We ran PBEsol+D3(BJ) on the (11$\bar{2}$0) surface plane of ordered In$_{0.4}$Al$_{0.6}$P (R3m, no. 160) (8.0 Å thin film) and found that its calculated smallest direct gap is 1.541 eV. We ran MACE-MPA-0 (machine-learned potential) on La$_{4}$Sn$_{2}$O (I4/mmm, no. 139) and found that its formation energy is -1.38 eV per atom. When a neutral indium monovacancy in CaCu$_{2}$In (Pmma, no. 51) (32-atom supercell) is calculated with DFT (r2SCAN), the density of states within about 0.4 eV of the Fermi level is 0.415 states/eV per atom. When the (010) surface plane of V$_{2}$Se$_{3}$ (P2$_{1}$/m, no. 11) (6.5 Å thin film) is calculated with hybrid DFT (HSE06) (remark: doubtful: it includes the strain energy of another functional's geometry), the surface energy is 0.71 J/m².